Computed values

Calculations on Y4PtIn3 [P4/mmm] with r2SCAN yield a spectral position of the reflectivity minimum of 660 nm and a R at the reflectance dip of 51 %.
Calculations on orthorhombic CrPd2 [Immm] with r2SCAN yield a volume per atom of 15 Å³/atom.
With r2SCAN, we obtain for rhombohedral Y4IrPd2 [R-3m] a nearest-neighbour Y–Ir distance of 2.96 Å and a nearest-neighbour Y–Pd distance of 2.96 Å.
Calculations on Zr2RuPdSb2 [I-42d] with r2SCAN yield a nearest-neighbour Ru–Sb distance of 2.72 Å, a nearest-neighbour Zr–Ru distance of 2.72 Å and a nearest-neighbour Zr–Pd distance of 2.76 Å.
With HSE06, we obtain for RbLiErCl5 [C2/c] (remark: 4f levels left out) a calculated electronic band gap of 6.4 eV.
With r²SCAN+rVV10, we obtain for triclinic Rb4In2S5 [P-1] a mean atoms-in-molecules (AIM) charge on Rb of 0.82 e, a mean atoms-in-molecules (AIM) charge on In of 1.28 e and a mean atoms-in-molecules (AIM) charge on S of -1.16 e.
With r2SCAN, we obtain for monoclinic NaBa4F10 [C2/m] an energy separation between the spin-up and spin-down valence band maxima of 0.00 eV and an energy of the other spin channel's band edge above the conduction band minimum of 5.82 eV.
With r2SCAN, we obtain for hexagonal Mg3NiPd2Ga3 [P-62m] an unscreened Drude plasma frequency ħω_p of 5.61 eV, a lowest of the three principal unscreened plasma energies of 5.44 eV, a lowest plasmon excitation energy of 14.39 eV, a plasmonic figure of merit −ε′/ε″ at 633 nm of 1.1, an opaque-surface solar absorptance α_sol of 28 % and a T_lum (film thickness 10 nm) of 29 %.
With r2SCAN, we obtain for monoclinic Y3AgGa3 [C2/m] a ΔE_f of -0.7 eV atom⁻¹.
With r2SCAN, we obtain for monoclinic Ba2Zn6GaAl [C2/m] a ΔE_f of -0.2 eV atom⁻¹.
Calculations on tetragonal Sc3AuAl2 [P4/mmm] with r2SCAN yield a main component V_zz of the EFG tensor at Al of 0.14 ×10²¹ V/m², a η_Q(Al) of 0.00, a modulus of the aluminum nuclear quadrupole coupling e²Qq/h of 0.503 MHz and a highest-frequency Al NQR line of 0.151 MHz.
Calculations on orthorhombic Mg3Ga4 [Immm] with r2SCAN yield a nearest-neighbour Ga–Ga distance of 2.85 Å and a nearest-neighbour Mg–Ga distance of 2.92 Å.